DFT results

[r²SCAN+SOC] La2Pd2In (100) in P4/mbm, 7.8 Å thick layer: WF = 2.70 eV
[HISS] MgSc2Pd4Sn in R-3m: calculated bandgap energy = 0.00 eV